{"compound": "a Ge dangling bond (backed by three Si) near the interface of SiO2 on relaxed Si0.75Ge0.25(001)", "system": "0.5 Å into the Si0.75Ge0.25 from interface 2, total charge +1, reaction: Ge-H + H in a bond of the channel → bare Ge + H2", "method": "HISS", "remark": "one path at one site in one model; the same calculation in HSE06 missed its lab check", "barrier height for the reverse reaction [eV]": 0.84}
{"compound": "gas-phase ion-pair formation e⁻ + AlMe2(O2CH) → AlMe2⁺ + O2CH⁻ + e⁻", "method": "ωB97M-V//ωB97X-D3(BJ)", "remark": "not checked against measurements", "reaction threshold energy from thermochemistry at 0 K [eV]": 8.65}